Computed values

When planar layered-hexagonal BeO, constrained flat (at zero stress) is calculated with DFT (r2SCAN), the cell parameter a is 2.680 Å and the unit-cell dimension along the c axis is 5.431 Å.